First-principles data

SiN(CH3)2 adsorbed on Si-terminated C54-TiSi2(111) was studied in rev-vdW-DF2, where its minimum Si-Si bond length between adsorbate and surface equals 2.39 Å, its shortest adsorbate-to-substrate Si–Ti bond distance equals 2.60 Å, its longest intra-adsorbate C-N bond length equals 1.46 Å and its intra-adsorbate N–Si bond length equals 1.72 Å.
Interstitial Ta in fluorite calcium difluoride was studied in DFT-HSE06 (remark: a lower state may be missing; spin-orbit coupling matters here, and is left out; less sure for a partly filled d or f shell; the host's gap may be too narrow; this method missed its lab check), where its (+4/+3) charge transition level above the VBM equals 3.86 eV, its (+4/+3) charge transition level below the CBM equals 5.59 eV, its (+3/+2) charge transition level above the VBM equals 5.96 eV, its (+3/+2) charge transition level below the CBM equals 3.49 eV, its (+2/+1) charge transition level above the VBM equals 6.93 eV and its (+2/+1) charge transition level below the CBM equals 2.52 eV.
Within DFT-r2SCAN, the O-O pair (O$_{C}$–O$_{C}$) in 4H-carborundum (4H polytype, charge +2, on the C site with 4 Si at 1.88 to 1.90 Å, atom: O with 3 Si at 1.85 to 1.86 Å, part of the defect) is found to have an O Bader charge q (ground state) of -1.66 e.
Within rev-vdW-DF2 on r2SCAN+rVV10 geometries, single Ta atom on freestanding pristine monolayer TiS$_2$ in the 1T phase (remark: the same calculation in r2SCAN+rVV10 missed its lab check) is found to have a transition-state energy relative to the isolated atom, for passage through the sheet of -5.96 eV.
Within DFT-HSE06, the Se–vacancy pair (Se$_{Si}$–V$_{Si}$) in Si (elemental silicon) (net spin 1 μB at charge +1 and 2 μB at charge 0) (remark: the spin is unsure; such values missed their lab check) is found to have an emission FWHM at 0 K for electron capture in charge state +1 of 0.13 eV.
Within HSE06-D3(BJ)//r2SCAN+rVV10, a neutral Sn atom on Si's site in 2×1-reconstructed clean Si(001) surface at +1.5% biaxial in-plane strain (2.44 nm² cell) (remark: r2SCAN+rVV10 missed its lab check; includes a rearrangement of the surface) is found to have an E(layer 3, under a dimer row) − E(layer 9) of 0.06 eV.
a rutile cell of 8 TiO$_2$ formula units with substitution of 1 Al for Ti and 1 F for O (lowest arrangement found, (001) film at +2% biaxial strain, space group Cm, the ideal rutile cell's axes a ≤ b) was studied in PBEsol on r2SCAN+rVV10 geometries (remark: not checked against measurements), where its average aluminum Born charge along a equals 3.56 e, its average Z*$_{bb}$(Al) equals 3.56 e, its average Born effective charge of Al along the c axis equals 3.89 e, its average titanium Born charge along a equals 5.50 e, its average Z*$_{bb}$(Ti) equals 5.50 e and its average Born effective charge of Ti along the c axis equals 6.89 e.
the reaction N2H4* → 2 NH2* on Ru(0001) precovered with 5.9 NH per nm² (1.02 nm² cell) was studied in optB88-vdW//rev-vdW-DF2 (remark: the same calculation in rev-vdW-DF2 missed its lab check on clean surfaces' barriers; any barrier to entering the layer is left out), where its energy of the activated complex relative to the reactant in the gas phase equals -0.98 eV.